{"formula": "3C-SiC", "case": "Al–C defect pair (Al_Si–C_Si), most stable configuration of each charge state", "xc": "r2SCAN", "remark": "not checked against measurements", "lowest principal value of the elastic dipole (positive if it expands the crystal) (charge -1, Fermi level at the valence band top) [eV]": -9.4, "middle principal value of the elastic dipole (positive if it expands the crystal) (charge -1, Fermi level at the valence band top) [eV]": -8.6, "highest principal value of the elastic dipole (positive if it expands the crystal) (charge -1, Fermi level at the valence band top) [eV]": -7.4}
{"formula": "zinc-blende GaAs", "sg": "F-43m", "case": "Si–vacancy defect pair (Si_As–v_As), most stable configuration of each charge state", "xc": "HSE06", "lowest principal value of the elastic dipole (positive if it expands the crystal) (charge 0) [eV]": -10.8, "middle principal value of the elastic dipole (positive if it expands the crystal) (charge 0) [eV]": -1.6, "highest principal value of the elastic dipole (positive if it expands the crystal) (charge 0) [eV]": 0.3}
{"formula": "alpha-quartz SiO2", "sg": "P3221", "case": "Ge on Si's site next to S on O's site, in its lowest form at each charge", "xc": "DD-r2SCAN", "remark": "not checked against measurements", "lowest principal value of the elastic dipole (positive if it expands the crystal) (charge 0) [eV]": 1.8, "middle principal value of the elastic dipole (positive if it expands the crystal) (charge 0) [eV]": 4.2, "highest principal value of the elastic dipole (positive if it expands the crystal) (charge 0) [eV]": 10.9}
{"formula": "α-Al2O3", "sg": "R-3c", "case": "Ge on Al's site next to Zn on Al's site, in its lowest form at each charge", "xc": "HSE06", "remark": "the pair may not be bound; not checked against measurements", "lowest principal value of the elastic dipole (positive if it expands the crystal) (charge -2, Fermi level at the valence band top) [eV]": 11.9, "middle principal value of the elastic dipole (positive if it expands the crystal) (charge -2, Fermi level at the valence band top) [eV]": 37.7, "highest principal value of the elastic dipole (positive if it expands the crystal) (charge -2, Fermi level at the valence band top) [eV]": 42.0}
{"formula": "cubic diamond (C)", "case": "Sn–C defect pair (Sn_C–C_i), most stable configuration of each charge state", "xc": "HSE06", "remark": "depends on the cell's size; the spin is unsure", "lowest principal value of the elastic dipole (positive if it expands the crystal) (charge 0) [eV]": 57.0, "middle principal value of the elastic dipole (positive if it expands the crystal) (charge 0) [eV]": 65.5, "highest principal value of the elastic dipole (positive if it expands the crystal) (charge 0) [eV]": 111.7}
{"formula": "diamond cubic Si", "case": "Pt–O defect pair (Pt_Si–O_i), most stable configuration of each charge state", "xc": "DD-r2SCAN", "lowest principal value of the elastic dipole (positive if it expands the crystal) (charge -1, Fermi level at the valence band top) [eV]": -3.1, "middle principal value of the elastic dipole (positive if it expands the crystal) (charge -1, Fermi level at the valence band top) [eV]": 2.1, "highest principal value of the elastic dipole (positive if it expands the crystal) (charge -1, Fermi level at the valence band top) [eV]": 19.7}
{"formula": "beta-Ga2O3", "case": "Be–Fe defect pair (Be_Ga–Fe_Ga), most stable configuration of each charge state", "xc": "DD-r2SCAN", "remark": "the supercell may bias an open shell's anisotropy; not checked against measurements", "lowest principal value of the elastic dipole (positive if it expands the crystal) (charge 0) [eV]": -11.4, "middle principal value of the elastic dipole (positive if it expands the crystal) (charge 0) [eV]": -7.2, "highest principal value of the elastic dipole (positive if it expands the crystal) (charge 0) [eV]": -0.6}
{"formula": "MgO", "sg": "Fm-3m", "case": "Ga on Mg's site next to N on O's site, in its lowest form at each charge", "xc": "r2SCAN", "remark": "the pair may not be bound; the supercell may bias an open shell's anisotropy; not checked against measurements", "lowest principal value of the elastic dipole (positive if it expands the crystal) (charge +2, Fermi level at the valence band top) [eV]": 4.2, "middle principal value of the elastic dipole (positive if it expands the crystal) (charge +2, Fermi level at the valence band top) [eV]": 6.0, "highest principal value of the elastic dipole (positive if it expands the crystal) (charge +2, Fermi level at the valence band top) [eV]": 6.0}
{"formula": "α-GaN", "case": "B–Fe defect pair (B_Ga–Fe_Ga), most stable configuration of each charge state", "xc": "r2SCAN", "remark": "not checked against measurements", "lowest principal value of the elastic dipole (positive if it expands the crystal) (charge -1, Fermi level at the valence band top) [eV]": -15.5, "middle principal value of the elastic dipole (positive if it expands the crystal) (charge -1, Fermi level at the valence band top) [eV]": -11.3, "highest principal value of the elastic dipole (positive if it expands the crystal) (charge -1, Fermi level at the valence band top) [eV]": -10.5}
{"formula": "zinc-blende InP", "sg": "F-43m", "case": "Cd–S defect pair (Cd_In–S_P), most stable configuration of each charge state", "xc": "HSE06", "lowest principal value of the elastic dipole (positive if it expands the crystal) (charge 0) [eV]": 0.1, "middle principal value of the elastic dipole (positive if it expands the crystal) (charge 0) [eV]": 0.4, "highest principal value of the elastic dipole (positive if it expands the crystal) (charge 0) [eV]": 0.4}
{"formula": "A-type La2O3", "case": "Si–Sr defect pair (Si_La–Sr_La), most stable configuration of each charge state", "xc": "DD-r2SCAN", "remark": "not checked against measurements", "lowest principal value of the elastic dipole (positive if it expands the crystal) (charge 0) [eV]": -12.3, "middle principal value of the elastic dipole (positive if it expands the crystal) (charge 0) [eV]": -10.9, "highest principal value of the elastic dipole (positive if it expands the crystal) (charge 0) [eV]": 2.7}
{"formula": "monoclinic HfO2", "case": "Nb–Sr defect pair (Nb_Hf–Sr_Hf), most stable configuration of each charge state", "xc": "HSE06", "remark": "the supercell may bias an open shell's anisotropy; not checked against measurements", "lowest principal value of the elastic dipole (positive if it expands the crystal) (charge -2, Fermi level at the valence band top) [eV]": 8.9, "middle principal value of the elastic dipole (positive if it expands the crystal) (charge -2, Fermi level at the valence band top) [eV]": 15.3, "highest principal value of the elastic dipole (positive if it expands the crystal) (charge -2, Fermi level at the valence band top) [eV]": 23.4}
{"formula": "zinc-blende ZnSe", "case": "vacancy–H defect pair (v_Se–H_i), most stable configuration of each charge state", "xc": "HSE06", "remark": "not checked against measurements", "lowest principal value of the elastic dipole (positive if it expands the crystal) (charge -1, Fermi level at the valence band top) [eV]": -9.2, "middle principal value of the elastic dipole (positive if it expands the crystal) (charge -1, Fermi level at the valence band top) [eV]": -8.6, "highest principal value of the elastic dipole (positive if it expands the crystal) (charge -1, Fermi level at the valence band top) [eV]": -1.9}
{"formula": "α-quartz GeO2", "sg": "P3121", "case": "interstitial Ca, in the lowest form on its migration path", "xc": "HSE06", "remark": "not checked against measurements", "lowest principal value of the elastic dipole (positive if it expands the crystal) (charge +2, Fermi level at the valence band top) [eV]": -0.8, "middle principal value of the elastic dipole (positive if it expands the crystal) (charge +2, Fermi level at the valence band top) [eV]": 3.1, "highest principal value of the elastic dipole (positive if it expands the crystal) (charge +2, Fermi level at the valence band top) [eV]": 8.0}
{"formula": "ordered Hf0.5Zr0.5O2", "sg": "Pc", "case": "C–Y defect pair (C_O–Y_Hf), ordered alloy, ground-state structure in each charge state", "xc": "DD-r2SCAN", "remark": "not checked against measurements", "lowest principal value of the elastic dipole (positive if it expands the crystal) (charge -1, Fermi level at the valence band top) [eV]": 8.1, "middle principal value of the elastic dipole (positive if it expands the crystal) (charge -1, Fermi level at the valence band top) [eV]": 12.4, "highest principal value of the elastic dipole (positive if it expands the crystal) (charge -1, Fermi level at the valence band top) [eV]": 25.2}
{"formula": "cubic Y2O3", "sg": "Ia-3", "case": "Ge on Y's site next to Hf on Y's site, in its lowest form at each charge", "xc": "HSE06", "remark": "not checked against measurements", "lowest principal value of the elastic dipole (positive if it expands the crystal) (charge 0) [eV]": -8.1, "middle principal value of the elastic dipole (positive if it expands the crystal) (charge 0) [eV]": -1.7, "highest principal value of the elastic dipole (positive if it expands the crystal) (charge 0) [eV]": -0.5}
{"formula": "wurtzite AlN", "case": "Be–Ti defect pair (Be_Al–Ti_Al), most stable configuration of each charge state", "xc": "DD-r2SCAN", "remark": "not checked against measurements", "lowest principal value of the elastic dipole (positive if it expands the crystal) (charge +1, Fermi level at the valence band top) [eV]": -2.0, "middle principal value of the elastic dipole (positive if it expands the crystal) (charge +1, Fermi level at the valence band top) [eV]": -1.7, "highest principal value of the elastic dipole (positive if it expands the crystal) (charge +1, Fermi level at the valence band top) [eV]": 7.4}
{"formula": "monoclinic ZrO2", "sg": "P21/c", "case": "N–Y defect pair (N_O–Y_Zr), most stable configuration of each charge state", "xc": "r2SCAN", "remark": "not checked against measurements", "lowest principal value of the elastic dipole (positive if it expands the crystal) (charge +4, Fermi level at the valence band top) [eV]": 11.7, "middle principal value of the elastic dipole (positive if it expands the crystal) (charge +4, Fermi level at the valence band top) [eV]": 24.8, "highest principal value of the elastic dipole (positive if it expands the crystal) (charge +4, Fermi level at the valence band top) [eV]": 25.7}
{"formula": "tetragonal rutile SnO2", "case": "Mo-for-Sn substitution, most stable configuration of each charge state", "xc": "HSE06", "remark": "the supercell may bias an open shell's anisotropy; not checked against measurements", "lowest principal value of the elastic dipole (positive if it expands the crystal) (charge 0) [eV]": -3.2, "middle principal value of the elastic dipole (positive if it expands the crystal) (charge 0) [eV]": -2.5, "highest principal value of the elastic dipole (positive if it expands the crystal) (charge 0) [eV]": -1.0}
{"formula": "fluorite CaF2", "case": "Pt at an interstitial site, ground-state configuration along the migration path", "xc": "HSE06", "remark": "a rival form or path lies close; not checked against measurements", "lowest principal value of the elastic dipole (positive if it expands the crystal) (charge 0) [eV]": 10.4, "middle principal value of the elastic dipole (positive if it expands the crystal) (charge 0) [eV]": 17.4, "highest principal value of the elastic dipole (positive if it expands the crystal) (charge 0) [eV]": 25.2}
{"formula": "CuAu-type In0.5Ga0.5As", "case": "Be–H defect pair (Be_Ga–H_i), ordered alloy, ground-state structure in each charge state", "xc": "r2SCAN", "remark": "not checked against measurements", "lowest principal value of the elastic dipole (positive if it expands the crystal) (charge 0) [eV]": -2.0, "middle principal value of the elastic dipole (positive if it expands the crystal) (charge 0) [eV]": -1.2, "highest principal value of the elastic dipole (positive if it expands the crystal) (charge 0) [eV]": 2.8}
{"formula": "ZnTe", "sg": "F-43m", "case": "interstitial F, in the lowest form on its migration path", "xc": "r2SCAN", "remark": "not checked against measurements", "lowest principal value of the elastic dipole (positive if it expands the crystal) (charge -1, Fermi level at the valence band top) [eV]": 0.7, "middle principal value of the elastic dipole (positive if it expands the crystal) (charge -1, Fermi level at the valence band top) [eV]": 0.7, "highest principal value of the elastic dipole (positive if it expands the crystal) (charge -1, Fermi level at the valence band top) [eV]": 1.9}